Simulation summary

Compound, Symmetry, Theory, Remark, ΔEf [eV per atom]
cubic SnAgLa, F-43m, HSE06 hybrid DFT, doubtful: it includes the strain energy of another functional's geometry, -0.68
tetragonal HfZrGe2Sb2, P4mm, PET-MAD-S 1.6 (machine-learned potential), -, -0.58
tetragonal Co5NbTi4, P4/mmm, DFT (PBEsol), -, -0.36
CdGa2Te4, R-3m, TM, doubtful: it includes the strain energy of another functional's geometry, -0.25
SnPtS2Te2, P2/m, HSE06+D3(BJ), -, -0.44
GeSi10C, P3m1, SOGGA, -, 0.18
MgCdTe2, Pmc21, optB88-vdW, doubtful: it includes the strain energy of another functional's geometry, -0.67
monoclinic Bi2Al3SbO6, C2/m, r2SCAN meta-GGA, -, -2.04
orthorhombic ordered MoSi0.5Ge0.5, Amm2, LAK, -, -0.07
Al5C3N, P63mc, r2SCAN meta-GGA, -, -0.52
orthorhombic GaV, Cmcm, r2SCAN meta-GGA, -, -0.18
monoclinic AlGaIn2Sb2AsP, Cm, HSE06 hybrid DFT, -, -0.32